Li$_4$NCl [#166] ((0001) biaxial strain, ε = -1%) was studied in GLLB-SC (remark: doubtful), where its reciprocal of the direction-averaged inverse hole effective mass equals 1.387 m_0.
Within TPSS, cotunnite-type SrH2 [Pnma] (-3.6% biaxial strain in the (001) plane) (remark: doubtful) is found to have a reciprocal of the direction-averaged inverse hole effective mass of 2.698 m_0.
Within GLLB-SC, Sc$_2$YInO$_6$ [#146] ((0001) biaxial strain, ε = +0.5%) (remark: doubtful) is found to have a reciprocal of the direction-averaged inverse hole effective mass of 2.853 m_0.
SnSi3O8 [C2/m] was studied in DFT (PBEsol), where its reciprocal of the direction-averaged inverse hole effective mass equals 1.299 m_0.
ScB$_2$N$_3$ [#12] was studied in r2SCAN+rVV10 (remark: doubtful: the cells may differ in a second way, such as a distortion that only some of them made, so their differences needn't come from the stated change), where its reciprocal of the direction-averaged inverse hole effective mass equals 1.905 m_0.
Within DFT-LDA, LaPbAlTiO$_6$ [#131] is found to have a reciprocal of the direction-averaged inverse hole effective mass of 0.885 m_0.
Cu2InAlSe4 [P-3m1] (+0.75% uniaxial strain along [11-20]) was studied in DFT (PBE), where its reciprocal of the direction-averaged inverse hole effective mass equals 0.627 m_0, its energy difference ΔE with respect to the unstrained lattice equals 0.180 meV/atom and its uniaxial stress (+ tensile, − compressive) equals 0.364 GPa.
Within DFT (PBE), KSn$_3$P$_3$ [#62] (uniaxial strain ∥ [010]: -3.6%, transverse dimensions constant) is found to have a reciprocal of the direction-averaged inverse hole effective mass of 0.841 m_0 and a uniaxial stress (+ tensile, − compressive) of -3.112 GPa.
In$_2$Al$_2$GaP$_5$ [#5] was studied in DFT (PBE), where its reciprocal of the direction-averaged inverse hole effective mass equals 0.245 m_0.
Within DFT (PBEsol), NaLiTaNbO$_6$ [#146] is found to have a reciprocal of the direction-averaged inverse hole effective mass of 2.250 m_0.
Li$_2$TaSbO$_6$ [#148] was studied in revTPSS, where its reciprocal of the direction-averaged inverse hole effective mass equals 2.013 m_0.
Ba$_3$SnTi$_2$O$_9$ [#123] was studied in mBJ, where its reciprocal of the direction-averaged inverse hole effective mass equals 1.520 m_0.
Within RPBE, GeSc$_2$TiO$_6$ [#146] (remark: doubtful) is found to have a reciprocal of the direction-averaged inverse hole effective mass of 7.180 m_0.
Within PBEsol+D3, H12CuSnN2O6 [P-1] (+3% biaxial strain in the (100) plane, other dimensions held) (remark: doubtful) is found to have a reciprocal of the direction-averaged inverse hole effective mass of 3.330 m_0.
Within DFT-LDA, Si$_2$GeN$_4$ [#11] (uniaxial strain ∥ [100]: +1%) is found to have a reciprocal of the direction-averaged inverse hole effective mass of 1.145 m_0, an energy difference ΔE with respect to the unstrained lattice of 0.871 meV/atom and a uniaxial stress (+ tensile, − compressive) of 2.673 GPa.
An isolated sheet of PtSe$_2$ (-2.4% in-plane uniaxial strain perpendicular to the shortest lattice vector) was studied in GLLB-SC, where its reciprocal of the direction-averaged inverse hole effective mass equals 1.160 m_0.
Within rev-vdW-DF2, Na2BaMgPNO8 [P3] (+1.2% uniaxial strain along [11-20]) (remark: doubtful) is found to have a reciprocal of the direction-averaged inverse hole effective mass of 3.311 m_0.
Within LAK, Pb$_6$S$_5$Se [#187] is found to have a reciprocal of the direction-averaged inverse hole effective mass of 0.337 m_0.
Within PW91, TiSiC$_2$ [#186] (uniaxial strain ∥ [1$\bar{1}$00]: -4.5%, transverse dimensions constant) is found to have a reciprocal of the direction-averaged inverse hole effective mass of 0.449 m_0.
Sr$_3$MgNb$_2$O$_9$ [#164] (uniaxial strain ∥ [11$\bar{2}$0]: -0.5%) was studied in DFT (PBE) (remark: doubtful), where its reciprocal of the direction-averaged inverse hole effective mass equals 1.278 m_0.
RbCuTiN$_2$ [#115] was studied in SCAN, where its reciprocal of the direction-averaged inverse hole effective mass equals 1.476 m_0.
SrBa$_2$F$_6$ [#164] ([0001]–[11$\bar{2}$0] shear strain: +2.25%) was studied in DFT (PBEsol) (remark: doubtful), where its reciprocal of the direction-averaged inverse hole effective mass equals 5.377 m_0.
Within DFT (PBE), HfPtS4 [P2/m] (-2.4% biaxial strain in the (100) plane) is found to have a reciprocal of the direction-averaged inverse hole effective mass of 0.603 m_0.
ordered Cd$_{0.5}$Zn$_{0.5}$Se [#156] was studied in GLLB-SC, where its reciprocal of the direction-averaged inverse hole effective mass equals 0.301 m_0.
ordered Ga$_{0.125}$Al$_{0.875}$N [#8] was studied in PBEsol+D3, where its reciprocal of the direction-averaged inverse hole effective mass equals 0.716 m_0.
Sc3InN4 [Pm-3m] (-2.4% biaxial strain in the (001) plane, other dimensions held) was studied in mBJ, where its reciprocal of the direction-averaged inverse hole effective mass equals 0.577 m_0.
Within DFT-LDA, LaYSc$_2$O$_6$ [#123] is found to have a reciprocal of the direction-averaged inverse hole effective mass of 0.701 m_0.
Within DFT-LDA, ordered GaSe$_{0.5}$S$_{0.5}$ [#187] is found to have a reciprocal of the direction-averaged inverse hole effective mass of 0.254 m_0.
In2ClI [Amm2] (+0.75% uniaxial strain along [010]) was studied in rev-vdW-DF2, where its reciprocal of the direction-averaged inverse hole effective mass equals 0.325 m_0, its energy difference ΔE with respect to the unstrained lattice equals 0.054 meV/atom and its uniaxial stress (+ tensile, − compressive) equals 0.118 GPa.
Within DFT (PBEsol), rutile SnO$_2$ ((001) biaxial strain, ε = +1%) is found to have a reciprocal of the direction-averaged inverse hole effective mass of 1.432 m_0.
Within AM05, cubic perovskite BaZrO$_3$ (remark: doubtful) is found to have a reciprocal of the direction-averaged inverse hole effective mass of 1.181 m_0.
Within DFT (PBE), ordered GaP$_{0.5}$As$_{0.5}$ [#6] (under biaxial strain of +2.4% in the (010) plane, other dimensions fixed) (remark: doubtful: the gap is so narrow that the bands may be inverted) is found to have a reciprocal of the direction-averaged inverse hole effective mass of 0.056 m_0.